At the HISS level, a Ca$_3$Mg$_4$Y$_2$(11$\bar{2}$0) slab in P$\bar{3}$m1, No. 164 (11.0 Å slab) shows a theoretical band gap of 0.0 eV.

At the HISS level, a Ni$_2$Ag$_2$In$_5$Bi(11$\bar{2}$0) slab in P3m1, No. 156 (4.5 Å slab) shows a theoretical band gap of 0.0 eV.

At the DFT-HSE06 level, CaMg$_5$P$_4$ in P$\bar{3}$m1, No. 164 shows a theoretical band gap of 1.9 eV.

According to DFT-HSE06, Mg2Zn3S5 in Imm2 has a theoretical band gap of 3.6 eV.

According to DFT-PBEsol, Ta$_3$Mo$_8$ in C2/m, No. 12 has a theoretical band gap of 0.0 eV.

At the DFT-HSE06 level, a Ba$_6$PN$_2$(010) slab in C2/m, No. 12 (6.2 Å slab) shows a theoretical band gap of 0.0 eV.

According to DFT-HSE06, a Sc$_4$FeAl$_3$(110) slab in P4/mmm, No. 123 (6.8 Å slab) has a theoretical band gap of 0.0 eV.

According to GW (G0W0@PBEsol), a 2D form of As$_2$OS$_2$ in P1, No. 1 (2L) has a theoretical band gap of 3.1 eV.

At the PBEsol+DMFT level, the (110) surface of Ru2Co3 in Immm (8.4 Å film) shows a theoretical band gap of 0.0 eV.

According to M08-HX, YScIn$_4$N$_6$ in C2/m, No. 12 has a theoretical band gap of 4.5 eV.

At the sX-LDA level, a (010)-oriented slab of Sr$_2$Zn$_3$O$_5$ (~8 Å thick, indexed on the ordered crystal's axes, outermost Zn replaced by Mg) shows a theoretical band gap of 3.1 eV.

According to DFT-HSE06, the (010) surface of Yb2OS2 in P21/c (6.7 Å film) (remark: 4f levels left out) has a theoretical band gap of 3.3 eV.

According to N12-SX, Ca$_2$Pb$_4$Se$_3$S$_3$ in Pmmm, No. 47 has a theoretical band gap of 1.7 eV.

According to DFT (LDA), VNi$_2$Ga in P4/mmm, No. 123 has a theoretical band gap of 0.0 eV.

According to DFT-PBEsol, the (001) surface of AuAsTe in C2/m (13.1 Å film) has a theoretical band gap of 0.0 eV.

According to DFT-PBEsol, the (11-20) surface of CoPtNi2Si5 in P3m1 (7.5 Å film) has a theoretical band gap of 0.0 eV.